DFT results

At the DFT-PBEsol level, MnPtBr6 [R-3] shows a directionally averaged hole effective mass (harmonic mean) of 1.004 m0, a GH of 18.15 GPa, a polycrystalline Young's modulus (Hill) of 45.60 GPa, a C11 of 47.50 GPa, a C12 of 11.90 GPa and a C13 of 27.61 GPa.